Simulation summary

## InAl3Sb2As2 [P1]
r2SCAN+SOC results
remark: doubtful: it includes the strain energy of another functional's geometry
alloy formation enthalpy from the Cm parent compounds InAl3Sb4 and InAl3As4: 34.50 meV/atom